Computed values

| Crystal | Symmetry | Functional | Result |
|---|---|---|---|
| Rb₂Mn(SO₄)₂·6H₂O | #14 | r²SCAN+U | linear pressure coefficient of Eg 4.0 meV/GPa; calculated derivative of the band gap with respect to ln V -0.10 eV; calculated aV (lowest direct gap) -0.18 eV; d ln M/d ln V 0.00; incompressibility K 24.8 GPa |
| orthorhombic LuGaO₃ | - | r²SCAN | linear pressure coefficient of Eg 54.3 meV/GPa; calculated derivative of the band gap with respect to ln V -11.2 eV; calculated aV (lowest direct gap) -11.2 eV; incompressibility K 207 GPa |
| AgP3Se6 | C2 | r²SCAN+rVV10 | linear pressure coefficient of Eg -159 meV/GPa; calculated derivative of the band gap with respect to ln V 3.56 eV; calculated aV (lowest direct gap) 1.54 eV; incompressibility K 22.4 GPa |
| NiPt₂S₄ | #227 | r²SCAN | linear pressure coefficient of Eg 15.5 meV/GPa; calculated derivative of the band gap with respect to ln V -2.07 eV; calculated aV (lowest direct gap) -2.42 eV; incompressibility K 133 GPa |
| NaLuCl₄ | #60 | r²SCAN+rVV10 | linear pressure coefficient of Eg -70.1 meV/GPa; calculated derivative of the band gap with respect to ln V 1.55 eV; calculated aV (lowest direct gap) 1.53 eV; incompressibility K 22.1 GPa |
| CaLaCoNbO₆ | #7 | r²SCAN+U | linear pressure coefficient of Eg -19.6 meV/GPa; calculated derivative of the band gap with respect to ln V 3.10 eV; calculated aV (lowest direct gap) 3.17 eV; d ln M/d ln V 0.01; incompressibility K 158 GPa |
| Mg(ClO4)2·2H2O | C2/m | r²SCAN+rVV10 | linear pressure coefficient of Eg 87.9 meV/GPa; calculated derivative of the band gap with respect to ln V -1.61 eV; calculated aV (lowest direct gap) -2.26 eV; incompressibility K 18.3 GPa |
| Zn₄V₂O₉ | #165 | r²SCAN | linear pressure coefficient of Eg -1.5 meV/GPa; calculated derivative of the band gap with respect to ln V 0.26 eV; calculated aV (lowest direct gap) 0.26 eV; incompressibility K 173 GPa |
| Na2H4Te2O7 | P-1 | r²SCAN | linear pressure coefficient of Eg 4.6 meV/GPa; calculated derivative of the band gap with respect to ln V -0.09 eV; calculated aV (lowest direct gap) -0.10 eV; incompressibility K 20.2 GPa |
| La₆Al₂SiSe₁₄ | #143 | r²SCAN+rVV10 | linear pressure coefficient of Eg -38.1 meV/GPa; calculated derivative of the band gap with respect to ln V 2.11 eV; calculated aV (lowest direct gap) 1.09 eV; incompressibility K 55.5 GPa |
| Be₂(BO₃)(OH) | #61 | r²SCAN | linear pressure coefficient of Eg 79.9 meV/GPa; calculated derivative of the band gap with respect to ln V -5.80 eV; calculated aV (lowest direct gap) -5.80 eV; incompressibility K 72.6 GPa |
| La₆Sb₄O₁₂Se₃ | #227 | r²SCAN | linear pressure coefficient of Eg -20.9 meV/GPa; calculated derivative of the band gap with respect to ln V 1.87 eV; calculated aV (lowest direct gap) 1.87 eV; incompressibility K 89.3 GPa |